First-principles data

We ran PBEsol on wurtzite GaN alloyed with Zn and Ti at 8.33% and 8.33% of the cation sites, respectively ((0001) growth plane, 0% biaxial strain, one quasi-random Ga<sub>40</sub>Zn<sub>4</sub>Ti<sub>4</sub>N<sub>48</sub> simulation cell, free of domain walls) (remark: not checked against measurements) and found that its piezoelectric tensor element e33 is 0.87 C/m², its piezoelectric tensor element e31 is -0.42 C/m², its piezoelectric tensor element e15 is -0.24 C/m² and its piezoelectric modulus e<sub>31</sub>,f of a laterally clamped film is -0.68 C/m². When polar orthorhombic (Pca21) Hf0.5Zr0.5O2 with Ge on 6.25% of the cation sites ((001) film at -2% biaxial strain, one quasi-random Hf15Zr15Ge2O64 cell, single domain, axis 1 the long one and 3 along the polarization as counted from fluorite) is calculated with r2SCAN (remark: not checked against measurements), the piezoelectric tensor element e33 is -1.05 C/m², the piezoelectric tensor element e31 is -1.80 C/m², the piezoelectric tensor element e32 is -1.90 C/m², the piezoelectric tensor element e15 is -0.26 C/m² and the piezoelectric tensor element e24 is 0.84 C/m².